| compound | system | method | remark | result |
|---|---|---|---|---|
| Pt in place of one Si atom 0.6 Å below the Si-terminated hexagonal MoSi2(10-11) surface | - | RPBE on rescaled rev-vdW-DF2 geometries | the same calculation in rev-vdW-DF2 missed its lab check on pure metals | substitution energy (Pt taken from solid Pt, Si returned to solid Si) 0.15 eV; segregation energy (from the like site 4.5 Å deep, negative if this site is favored) -1.11 eV |
| clean (110) facet of rutile-structured TiO2 | ligand transfer O* + NbF5 → O-NbF4* + F*, which hands F to a top Ti atom (originally bonded to 5 O), cell area 1.15 nm² | r²SCAN+rVV10 | not checked against measurements; sensitive to the slab's thickness | adsorption energy before reaction (negative if bound) -2.08 eV; reaction energy (from the separated reactants to the product) -2.12 eV; reaction energy (from the separated reactants to the product, at the best site found) -2.94 eV |